Simulation summary

beta-Ta (P42/mnm), (001) surface by PBEsol -> surface energy 2.8 J/m² [measured: Ta (phase not stated): mean surface energy = 2.5 J/m² (at melting point)]
ZnAlAsSe (R3m), (11-20) surface by r2SCAN+rVV10 -> surface energy 0.8 J/m²
CuGa5Se8(110) surface (C2) by r²SCAN -> surface energy 0.5 J/m²
TiMoN2 (P-6m2), (20-21) surface by r²SCAN -> surface energy 1.9 J/m²
Fe5Ga3(001) surface (Fmm2) by r²SCAN -> surface energy 1.4 J/m²
ZnAu2F8(11-1) surface (P2_1/c) by r2SCAN+rVV10 -> surface energy 0.5 J/m²
LaPt2Zn9(101) surface (I4_1/amd) by r²SCAN -> surface energy 1.3 J/m²
Cd2Sn2Sb3P(31-1) surface (C2) by r²SCAN -> surface energy 0.4 J/m²
CaMg8Zn15S24(-111) surface (P1) by r²SCAN -> surface energy 0.5 J/m²
SrLaMnNbO6(111) surface (Pc) by r²SCAN -> surface energy 1.2 J/m²
ZrPdSb(112) surface (Pnma) by r²SCAN -> surface energy 1.2 J/m²
NbGaGe (Fdd2), (110) surface by r²SCAN -> surface energy 1.7 J/m²
Zr2PtAl3(11-23) surface (R-3m) by r²SCAN -> surface energy 1.9 J/m²
kesterite Cu2ZnSnS4(112) surface by r2SCAN+rVV10 (remark: may be polar) -> surface energy 0.7 J/m²
Sr7Ag3(10-11) surface (P6_3mc) by r²SCAN -> surface energy 0.5 J/m²
Ca2Pd4As3(11-21) surface (P-62m) by r²SCAN -> surface energy 0.9 J/m²